formula; space group; case; method; remark; result
wurtzite beryllium oxide; -; F_O–H_i complex, charge 0, Cs symmetry, local vibrational mode: the 2nd highest of 3, a bend or wag of H across its bonds to Be and Be; HSE06 at r2SCAN's lattice; -; harmonic wavenumber 1365 cm-1
amorphous InGaZnO4 of low density (5.24 g/cm³); -; "Zn atom (with a share of the trapped electrons; neighbours O at 1.89 and 1.95 Å; nearest metal Zn at 2.56 Å; 1.77 Å from the defect) at an O vacancy with one H 3.7 Å away (charge -1; as H on metal; the missing O was bonded to 1 In and 2 Zn; the metals nearest to the vacant site are In at 1.7 Å, Zn at 1.8 Å, Zn at 1.9 Å, Zn at 2.5 Å and Zn at 3.2 Å)"; r2SCAN ΔSCF; "not checked against measurements; a learned potential made the glass; metals trap two of the electrons, and in HSE06 such forms are almost never as stable as charge +1; without the cell's charged background, about 0.2 eV higher per unit of positive charge"; core-level Zn 2p binding-energy shift (relative to its element's mean in the defect-free film) 0.15 eV
aqueous-phase attack of H2O on the oxide of SiGe (modeled by the Ge(OH)3-OSiH3 cluster) with rupture of the Ge–O bond; -; associative mechanism, in pure water, 6 extra water molecules treated explicitly; PBE0-D3(BJ)/SMD//B3LYP-D4; this method missed its lab check; "Gibbs energy of the reactant complex relative to the separated reactants (25 °C) 8.1 kJ/mol; Gibbs energy of the first intermediate relative to the separated reactants (adduct, 25 °C) 27.0 kJ/mol; Gibbs energy of the second intermediate relative to the separated reactants (adduct, 25 °C) 33.0 kJ/mol; Gibbs energy of the third transition state relative to the separated reactants (H transfer, 25 °C) 41.0 kJ/mol; Gibbs energy of the third intermediate relative to the separated reactants (adduct, 25 °C) 38.3 kJ/mol; Gibbs energy of the fourth transition state relative to the separated reactants (Ge-O breaks, 25 °C) 41.6 kJ/mol"
wurtzite gallium nitride; P63mc, No. 186; Mn_Ga–V_N complex, lowest-energy configuration for each charge state; DD-r2SCAN; not checked against measurements; "lowest principal value of the elastic dipole (positive if it expands the crystal) (charge 0) -0.5 eV; middle principal value of the elastic dipole (positive if it expands the crystal) (charge 0) -0.4 eV; highest principal value of the elastic dipole (positive if it expands the crystal) (charge 0) 0.0 eV"